Calculated properties

a-C:H (36 at.% H, C96H54), one Ar atom, at one cell's bottleneck, in a ring of 24 C atoms, centred 1.72 Å from the nearest atom of the undisturbed glass, closest contact Ar to H 2.09 Å
functional: rev-vdW-DF2 on r2SCAN+rVV10 geometries
remark: not checked against measurements; the glass is a bond-switching model
activation energy for permeation, from the gas phase to the top of the easiest path through the glass: 1.68 eV
bottleneck energy of the easiest diffusion path through the glass, relative to the most stable site: 1.93 eV

a rearranged form of amorphous Al2O3 with OH, after adsorbing 3.6 HF per nm², 1.11 nm² cell
functional: r2SCAN+rVV10
remark: a rebuilt layer, which a real surface needn't reach; one patch of a glass that a learned potential made
number of severed backbonds in the slab cell: 3

alpha-quartz silicon dioxide, C substitutional on Si (C(Si))
functional: DD-RSH-CAM
remark: the carriers may be the host's own; a charge may not be stable
most positive thermodynamically stable charge state: 2 e

gas-phase reaction LaCp3 + NH3 → LaCp2(NH2) + CpH
functional: transition-state theory on CCSD(T)//PBE0-D3(BJ)
remark: not checked against measurements; the saddle lies below the separated products; the barrier from the reactants' complex may be much higher
log10(k_obs/s⁻¹) under pseudo-first-order conditions, 100 Pa co-reactant, 200 °C: -7.1
log10(k_obs/s⁻¹) under pseudo-first-order conditions, 100 Pa co-reactant, 300 °C: -5.3
log10(k_obs/s⁻¹) under pseudo-first-order conditions, 100 Pa co-reactant, 400 °C: -4.0

gas-phase dissociation HfCpF3⁻ → HfF3⁻ + Cp
functional: ωB97M-V//ωB97X-D3(BJ)
remark: not checked against measurements; the ion is at best metastable; a dipole-bound anion wouldn't show in this basis
fragmentation energy at 0 K: 3.04 eV

rutile-phase TiO2 with 1 substitutional Hf on the Ti sublattice per 8-formula-unit supercell, (110) film at +2% biaxial strain, space group Cm, the ideal rutile cell's axes a ≤ b, single domain at 0 K and fixed strain
functional: LDA
remark: the same calculation in r2SCAN+rVV10 missed its lab check; functionals disagree on whether it's polar; for one orientation of the dopants; the cell is polar, so this may be a frozen ferroelectric's response; its symmetry isn't settled; undoped rutile TiO2 comes out much too soft
orientationally averaged static dielectric constant: 1080
through-thickness static relative permittivity: 88.3
total (electronic + ionic) dielectric constant along a: 384
b-axis static dielectric constant: 384
static k value in the c direction: 2490

the reaction RuF5* + Si* → RuF4* + SiF* on Ru(0001)
functional: harmonic transition-state theory on rev-vdW-DF2
remark: this method missed its lab check on barriers
200 °C forward rate constant per site at unit coverages, log10(k/s⁻¹): 8.4
300 °C forward rate constant per site at unit coverages, log10(k/s⁻¹): 9.2
400 °C forward rate constant per site at unit coverages, log10(k/s⁻¹): 9.8
log10 of the reverse rate constant in s⁻¹ at 300 °C, per site at unit coverages: -5.7

surface dissociation step Ti(NH3)Br* + * → Ti(NH2)Br* + H* on N/Ti-terminated TiN(100)
functional: r2SCAN+rVV10//rev-vdW-DF2
remark: the same calculation in rev-vdW-DF2 missed its lab check
activation barrier relative to the adsorbed reactant: 0.49 eV

Ir (iridium) (Fm-3m), exchange of a solute Zn atom with a neighboring Ir vacancy, 2.72 Å jump with fractional vector 0, 0.5, 0.5
functional: PBEsol + a wind-force scattering model
remark: the same calculation in r2SCAN missed its lab check; its sign is often wrong in transition metals
electron-wind coefficient K = Z*_wind ρ for current along the jump (negative for a push along the electron flow): 29 micro-ohm cm

chlorinated (-111)-oriented slab of monoclinic HfO2 with 9.2 × 10¹⁴ chlorine atoms per cm², reaction Hf* + 4 Cl* + CH3CN(g) → Hf vacancy + HfCl4(CH3CN)(g) at a top Hf atom (originally bonded to 4 O and 3 Cl), 1.31 nm² cell
functional: ωB97M-V//r2SCAN+rVV10
remark: not checked against measurements; includes the strain of a crowded layer; may include a rearrangement of the surface
net reaction energy per atom removed: 1.02 eV

sp²-bonded amorphous phase of BN, reaction B-N + H2 → B-H + H-N of one molecule with one B-N bond, at one 1.46 Å bond picked as typical, with the attacked B bonded to 3 N, and the leaving N to 3 B at angles of 119° and 129° to the bond
functional: r2SCAN on r2SCAN+rVV10 geometries
remark: barely checked against measurements; the glass is a bond-switching model; probably about 0.2 eV too low, to judge by coupled cluster on molecules; the attacked bond doesn't fully break
transition-state energy relative to the gas-phase molecule and pristine glass: 2.02 eV
activation barrier ΔE‡ referenced to the molecule's most stable precursor state at the bond: 2.07 eV

one Ar atom on free-standing graphene with a ten-atom hole (two fused rings) whose 8 rim atoms each carry one H, at the transition state for passing through
functional: r2SCAN+rVV10
displacement of the most displaced sheet atom: 1.08 Å
membrane deformation energy: 0.18 eV
net spin moment: 0.00 μ_B

β-Si3N4(0001) with 6.0 NH2 and 6.0 NH per nm², surface N atom (bonded to H and Si, and to B of the adsorbate; donating an H bond to N; level with the adsorbate-free surface's top heavy atom) beside the adsorbed product of the step N-H* + BCl3 → N-BCl2* + HCl, coverage 0.67 per nm²
functional: r2SCAN on r2SCAN+rVV10 geometries
remark: the product may have lower forms
ground-state q_Bader(N): -2.00 e
QTAIM charge of N in the presence of the core hole, including the hole's charge: -1.60 e

H2/Cu(111), clean surface, coverage 1.14 per nm², intact
functional: r2SCAN+rVV10
remark: this method missed its lab check; at best metastable, as a reacted form is lower in r2SCAN+rVV10
adsorption energy E_ads (negative = exothermic): -0.04 eV

coherent epitaxial Nb layer on clean TiC(100)
functional: r2SCAN+rVV10
remark: this method missed its lab check on wetting
energy cost per film atom of growing monolayer 1 from strain-free bulk metal (negative when wetting is favoured): 0.54 eV
layer 2 addition energy per atom, relative to the equilibrium bulk metal: 0.31 eV
layer 3 addition energy per atom, relative to the equilibrium bulk metal: 0.13 eV
Δγ = (E_ML/sub − E_sub − N E_bulk)/A: 0.92 J/m2
E_b per atom at 1 ML vs. free atoms (positive = bound): 6.22 eV

ZnInGaO4 (R3m), W on In's site, with the pure elements as reservoirs
functional: r2SCAN with HSE06 band edges
remark: not checked against measurements
defect formation enthalpy with the Fermi energy at midgap: -2.00 eV
defect charge state q (E_F at midgap): 3 e

Si(100)-(2×1) with mixed OH/H termination, one OH and one H on every dimer, all OH on a common side of the row, etch step (*Si)2(*SiH)Si(OH) + HF(g) → (*Si)2(*SiH)SiF + H2O(g) (HF replacing OH), 1.18 nm² cell
functional: r2SCAN+rVV10
d(Si–F) of the new bond in the product: 1.62 Å

F in place of one Si atom 6.1 Å below the Si-terminated CoSi2(111) surface
functional: rev-vdW-DF2
remark: this method missed its lab check on pure metals; the thin clean slab is slightly more stable with its upper planes slid
substitutional formation energy E_f (μ_F from gaseous HF minus 1/2 H2, μ_Si from bulk solid Si): 2.76 eV

amorphous In-Ga-Zn oxide (In:Ga:Zn = 2:2:1), O atom (bonded to 1 In and 2 Ga; 3.43 Å from the defect) at interstitial H (charge -1; as H on metal; nearest metals In at 1.8 Å, In at 1.9 Å, Ga at 2.7 Å, Ga at 3.2 Å and In at 3.4 Å)
functional: r2SCAN
remark: not checked against measurements; a learned potential made the glass; usually not the lowest form at this charge; without the cell's charged background, about 0.2 eV higher per unit of positive charge; with the core hole its sign may differ
O 1s BE shift (initial state only) vs. mean O BE of the defect-free film: -0.22 eV
O 1s binding energy shift without final-state effects, relative to the same atom in the absence of the defect: -0.01 eV

decomposition of surface-bound SiC into carbon and Si adatoms on Mo(110)
functional: rev-vdW-DF2
C-Si bond length in the transition state (breaking bond): 2.50 Å
absolute value of the transition-state imaginary frequency, frozen slab: 150 1/cm
net Bader charge of the adsorbate at the transition state: -1.19 e
zero-point energy correction to the forward activation energy: -0.02 eV

one Ni atom on free-standing monolayer 1H-WS2 with a vacancy of one W and all its six S neighbours
functional: HSE06+rVV10 on r2SCAN+rVV10 geometries
remark: the same calculation in r2SCAN+rVV10 missed its lab check; the empty opening is metastable
depth of the deepest binding site below the free-atom energy (positive if bound): 5.18 eV
ΔE at the most stable site, relative to an adatom on the defect-free sheet: -3.09 eV

Me3SiCl on pristine GaN(10-10), coverage 1.01 per nm², intact
functional: RPBE-D3//r2SCAN+rVV10
remark: not checked against measurements; at best metastable, as a reacted form is lower in r2SCAN+rVV10
adsorption energy E_ads (negative = exothermic): -0.80 eV

reactant complex of the gas-phase protolysis Ni(tmeda)Cl2 + HCOOH → Ni(tmeda)(HCOO)Cl + HCl, triplet; tmeda: tetramethylethylenediamine
functional: PW6B95-D3(BJ)//ωB97X-D3(BJ)
remark: not checked against measurements
relative enthalpy ΔH at 298 K (isolated reactants taken as zero): -62.2 kJ/mol

wurtzite Al0.67Sc0.33N(0001) sandwiched between short-circuited Ru(0001) electrodes, 8 cation planes thick, ordered alloy with zigzag chains of the rarer cation, hcp Ru strained to fit the film, abrupt single-domain model
functional: r2SCAN+rVV10
remark: not checked against measurements
minimum principal strain of the electrode matched to the film (tensile positive): 0.3 %
max. principal electrode strain for lattice matching to the film (tensile > 0): 0.8 %

the transition state of the gas-phase abstraction Ru(CH2CHCHCH2)(PhEt) + CH3 → Ru(cyclo[C(CH2CH2)CHCHCHCHCH])(CH2CHCHCH2) + CH4, doublet path; PhEt: ethylbenzene
functional: ωB97X-D3(BJ)
length of the breaking C–H bond: 1.33 Å
Mayer bond order for the C-H bond being cleaved: 0.53
distance between the C and H atoms of the bond being made: 1.37 Å
C–H Mayer bond order (forming bond): 0.54

the reaction CH3CH(CH)OH* → CH3C(CH)OH* + H* on Rh(111)
functional: r2SCAN+rVV10//rev-vdW-DF2
remark: not checked against measurements; the slab's lower magnetic state isn't used
Δ_rE for separately adsorbed species: -0.43 eV

β-ZrF4(100) surface, reaction Zr* + 4 F* + 2 Hhfac(g) → Zr vacancy + ZrF2(hfac)2(g) + 2 HF(g) at a top Zr atom (originally bonded to 6 F), 1.54 nm² cell
functional: rev-vdW-DF2//r2SCAN+rVV10
remark: r2SCAN+rVV10 missed its lab check on which materials etch
net reaction energy per atom removed: 2.35 eV

P_Al substitution at the Σ3 (112)[1-10] STGB in CsCl-type RuAl, 1.15 solute atoms per nm²
functional: r2SCAN
remark: not checked against measurements; the solute's site lies off the boundary plane
energy of segregation from the same kind of site in bulk RuAl to the most stable site (negative if bound): 0.06 eV

MoSi2 (moly disilicide) (I4/mmm), vacancy-mediated Ru diffusion, on Mo's site, paired with a vacancy of Mo
functional: RPBE on r2SCAN geometries
remark: the same calculation in r2SCAN missed its lab check; may not be converged with the cell's size; an upper bound
extrinsic diffusion activation energy (fixed vacancy concentration): 5.61 eV

surface reaction Ir(CH3NC(CH3)NCH2)(CO)2(ads) → Ir(CO)2(ads) + CH3NC(CH3)NCH2(ads) on IrAl(110) with mixed Al/Ir termination
functional: r2SCAN+rVV10//rev-vdW-DF2
remark: this method puts whole depositions too far uphill
Δ_rE for separately adsorbed species: -0.68 eV

the aqueous equilibrium [Ag(H2O)5]⁺ + I⁻ ⇌ [AgI(H2O)] + 4 H2O
functional: ωB97M-V/C-PCM//B3LYP-D4 with no outer waters
remark: the same calculation in ωB97M-V/SMD missed its lab check; a structure keeps a stray imaginary mode
log10 of the complex formation constant at 25 °C: 9.2

Σ83 (735)[11-2] symmetric tilt grain boundary in diamond-cubic Ge
functional: r2SCAN
remark: not checked against measurements; may depend on the cell's size
reversible work of separation into plain, relaxed crystal faces: 1.57 J/m2